Calculated properties

Crystal & Symmetry & Case & Method & Result \\
\hline
Fe2Co3Ga & P-3m1 & j: 0.6, double counting: fixed, bands: r2scan, kelvin: 600 & r²SCAN+DMFT at 600 K with J = 0.6 eV and a fixed double counting & resistivity's change with a tenth of the assumed scattering rate 7 %; paramagnet's power factor at 600 K by DMFT 1.7 μW/(cm K²); paramagnet's electronic thermal conductivity at 600 K by DMFT 12.1 W/(m K) \\
full-Heusler Co$_2$TiGe & - & j: 1.25, double counting: fixed, bands: r2scan, kelvin: 600 & r²SCAN+DMFT at 600 K with J = 1.25 eV and a fixed double counting & resistivity's change with a tenth of the assumed scattering rate 18 %; paramagnet's electronic thermal conductivity at 600 K by DMFT 6.1 W/(m K) \\
Fe$_4$RhGe & #123 & - & r²SCAN+DMFT at 600 K with a fixed double counting & resistivity's change with a tenth of the assumed scattering rate 7 %; paramagnet's power factor at 600 K by DMFT 0.2 μW/(cm K²); paramagnet's electronic thermal conductivity at 600 K by DMFT 13.1 W/(m K) \\
FeZn$_7$ & #225 & - & r²SCAN+DMFT at 600 K with a fixed double counting & resistivity's change with a tenth of the assumed scattering rate 49 % \\
D8₈ Mn$_5$Si$_3$ & - & j: 1.1, double counting: fixed, bands: r2scan, kelvin: 600 & r²SCAN+DMFT at 600 K with J = 1.1 eV and a fixed double counting & resistivity's change with a tenth of the assumed scattering rate 2 %; paramagnet's power factor at 600 K by DMFT 0.1 μW/(cm K²); paramagnet's electronic thermal conductivity at 600 K by DMFT 7.2 W/(m K) \\
MnFe$_3$Al$_4$ & #139 & double counting: fixed, bands: r2scan, kelvin: 600 & r²SCAN+DMFT at 600 K with a fixed double counting & resistivity's change with a tenth of the assumed scattering rate 41 %; paramagnet's power factor at 600 K by DMFT 0.2 μW/(cm K²); paramagnet's electronic thermal conductivity at 600 K by DMFT 21.2 W/(m K) \\
LiTi3O6 & Cm & double counting: fixed, bands: r2scan, kelvin: 600 & r²SCAN+DMFT at 600 K with a fixed double counting & resistivity's change with a tenth of the assumed scattering rate 52 % \\
Ta$_3$Mn$_2$ & #139 & double counting: fixed, bands: r2scan, kelvin: 600 & r²SCAN+DMFT at 600 K with a fixed double counting & resistivity's change with a tenth of the assumed scattering rate 89 % \\
MnCo$_2$Ga$_3$ & #123 & - & r²SCAN+DMFT at 600 K with a fixed double counting & resistivity's change with a tenth of the assumed scattering rate 14 %; paramagnet's power factor at 600 K by DMFT 0.0 μW/(cm K²); paramagnet's electronic thermal conductivity at 600 K by DMFT 10.3 W/(m K) \\
Hf$_3$Co$_8$Ga & #160 & - & r²SCAN+DMFT at 600 K with a fixed double counting & resistivity's change with a tenth of the assumed scattering rate 70 % \\
MnFe$_5$Al$_6$ & #12 & j: 1.1, double counting: fixed, bands: r2scan, kelvin: 600 & r²SCAN+DMFT at 600 K with J = 1.1 eV and a fixed double counting & resistivity's change with a tenth of the assumed scattering rate 43 %; paramagnet's power factor at 600 K by DMFT 0.5 μW/(cm K²); paramagnet's electronic thermal conductivity at 600 K by DMFT 17.3 W/(m K) \\
Fe$_5$Co$_6$Ga & #71 & - & r²SCAN+DMFT at 600 K with a fixed double counting & resistivity's change with a tenth of the assumed scattering rate 5 %; paramagnet's power factor at 600 K by DMFT 0.8 μW/(cm K²); paramagnet's electronic thermal conductivity at 600 K by DMFT 12.4 W/(m K) \\
MnCuGa & #194 & - & r²SCAN+DMFT at 600 K with a fixed double counting & resistivity's change with a tenth of the assumed scattering rate 0.00 %; paramagnet's power factor at 600 K by DMFT 0.5 μW/(cm K²); paramagnet's electronic thermal conductivity at 600 K by DMFT 8.1 W/(m K) \\
GdCo3ZnB & P6/mmm & - & r²SCAN+DMFT at 600 K with a fixed double counting & resistivity's change with a tenth of the assumed scattering rate 77 % \\
FeCoNi$_3$ & #63 & - & r²SCAN+DMFT at 600 K with a fixed double counting & resistivity's change with a tenth of the assumed scattering rate 13 %; paramagnet's power factor at 600 K by DMFT 4.1 μW/(cm K²); paramagnet's electronic thermal conductivity at 600 K by DMFT 22.6 W/(m K) \\
antiperovskite manganese copper nitride & - & - & r²SCAN+DMFT at 600 K with a fixed double counting & resistivity's change with a tenth of the assumed scattering rate 1 %; paramagnet's power factor at 600 K by DMFT 0.0 μW/(cm K²); electrons' thermal conductivity at 600 K by DMFT 6.45 W/(m K) \\
HoFeCo & #74 & - & r²SCAN+DMFT at 600 K with a fixed double counting & resistivity's change with a tenth of the assumed scattering rate 10 %; paramagnet's electronic thermal conductivity at 600 K by DMFT 12.4 W/(m K) \\
MnFeAl & P4/nmm & - & r²SCAN+DMFT at 600 K with a fixed double counting & resistivity's change with a tenth of the assumed scattering rate 5 %; electrons' thermal conductivity at 600 K by DMFT 9 W/(m K) \\
MnSb$_3$ & #204 & j: 0.2, double counting: fixed, bands: r2scan, kelvin: 600 & r²SCAN+DMFT at 600 K with J = 0.2 eV and a fixed double counting & resistivity's change with a tenth of the assumed scattering rate 14 %; paramagnet's power factor at 600 K by DMFT 1.9 μW/(cm K²); paramagnet's electronic thermal conductivity at 600 K by DMFT 3.2 W/(m K) \\
Mn2As & P4/nmm & - & r²SCAN+DMFT at 600 K with a fixed double counting & resistivity's change with a tenth of the assumed scattering rate 1 %; paramagnet's power factor at 600 K by DMFT 0.2 μW/(cm K²); paramagnet's electronic thermal conductivity at 600 K by DMFT 5.4 W/(m K) \\
MnRuSn & C2/m & - & r²SCAN+DMFT at 600 K with a fixed double counting & resistivity's change with a tenth of the assumed scattering rate 4 %; paramagnet's power factor at 600 K by DMFT 0.2 μW/(cm K²); electrons' thermal conductivity at 600 K by DMFT 8.27 W/(m K) \\
Fe$_3$Ni & #65 & - & r²SCAN+DMFT at 600 K with a fixed double counting & resistivity's change with a tenth of the assumed scattering rate 11 %; paramagnet's power factor at 600 K by DMFT 0.1 μW/(cm K²); paramagnet's electronic thermal conductivity at 600 K by DMFT 20.3 W/(m K) \\
calcium ruthenium trioxide & #62 & - & r²SCAN+DMFT at 600 K & resistivity's change with a tenth of the assumed scattering rate 18 %; paramagnet's electronic thermal conductivity at 600 K by DMFT 4.0 W/(m K) \\
GeVO$_2$ & #166 & - & r²SCAN+DMFT at 600 K & resistivity's change with a tenth of the assumed scattering rate 73 % \\